r2SCAN+rVV10 run on RbNiUSe3 (Cmcm) finished: DOS(EF) (with SOC) = 0.37 per eV per atom